When LaYO4 (P1) is calculated with r²SCAN, the calculated bandgap is 2.85 eV.